Computed values

HSE06 run on LaZn3Ga in #107 finished: volume = 19.9 Å³/atom